{"formula": "Mn2AlCr3S8", "sg": "R-3m", "xc": "r2SCAN", "bulk modulus [GPa]": 89}
{"formula": "CoPt4", "sg": "I4/m", "xc": "r2SCAN", "bulk modulus [GPa]": 242}
{"formula": "Ca4GaP", "sg": "P4/mmm", "xc": "r2SCAN", "bulk modulus [GPa]": 36}
{"formula": "Ca2Sc2Sb2O", "sg": "I4/mmm", "xc": "r2SCAN", "bulk modulus [GPa]": 67}
{"formula": "Zr3PSe3", "sg": "P21/m", "xc": "r2SCAN", "bulk modulus [GPa]": 73}
{"formula": "Y3Zr2Sb3", "sg": "P63/mcm", "xc": "r2SCAN+rVV10", "bulk modulus [GPa]": 89}
{"formula": "YO2", "sg": "P-1", "xc": "r2SCAN", "bulk modulus [GPa]": 133}
{"formula": "LaYAu4", "sg": "C2/m", "xc": "r2SCAN", "bulk modulus [GPa]": 70}
{"formula": "TaSbO4", "sg": "Pnna", "xc": "r2SCAN", "bulk modulus [GPa]": 101}
{"formula": "NbMoPd6", "sg": "Pmm2", "xc": "r2SCAN", "bulk modulus [GPa]": 221}
{"formula": "stillwellite-type strontium boroarsenate", "xc": "r2SCAN", "bulk modulus [GPa]": 92}
{"formula": "Sm2MnGa6", "sg": "Fm-3m", "xc": "r2SCAN", "bulk modulus [GPa]": 80}
{"formula": "Zr4GaSn", "sg": "P4/mcc", "xc": "r2SCAN", "bulk modulus [GPa]": 110}
{"formula": "FePd2", "sg": "I4/mmm", "xc": "r2SCAN", "bulk modulus [GPa]": 178}
{"formula": "cubic LuCu5", "xc": "r2SCAN", "bulk modulus [GPa]": 129}
{"formula": "ScSiSe3", "sg": "R-3", "xc": "r2SCAN+rVV10", "bulk modulus [GPa]": 32}